Crystal & Symmetry & Case & Method & Result & observed \\
\hline
KScS$_2$ & R$\bar{3}$m & - & hybrid DFT (HSE06) & calculated band-gap energy 2.79 eV & - \\
CaVO2F3 & Cc & - & hybrid DFT (HSE06) & calculated band-gap energy 4.87 eV & - \\
KAgMg$_2$F$_6$ & P4/mmm & - & r²SCAN with independent particles and HSE06's gap, at long wavelengths & independent-particle birefringence Δn in the long-wavelength limit 0.002; n(0) (IPA) 1.48 & - \\
LaAu$_3$In$_4$ & P4/mmm & H$_{\mathrm{i}}$ center & DFT (r2SCAN) & E$_{bind}$ (single H interstitial) -0.21 eV; partial atomic volume of a single added H atom 4.0 Å^3; Δμ$_{tot}$ of the cell upon incorporation of a single H atom 0.00 μ_B & - \\
Rb2CuRhBr6 & I4 & - & r²SCAN, of the electrons alone & real part of the refractive index 2.915; double refraction 0.684 & - \\
Li12SrHg & Fm-3c & - & DFT (r2SCAN) & spectral bandwidth of optical hyperbolicity 0.00 eV; chroma C* 2; L* value 97; CIELAB red–green component -1; CIELAB b* 2; lowest principal plasma energy 4.62 eV & - \\
dilithium peroxide & R$\bar{3}$ & - & DFT (r2SCAN) & density 1.76 g/cm^3; cohesive energy 3.62 eV/atom & Li2O2 (P63/mmc): density = 2.31 g/cm³ \\
Ti$_2$InH$_2$ & I4/mmm & - & DFT (r2SCAN) & formation energy from the elements -0.43 eV/atom & - \\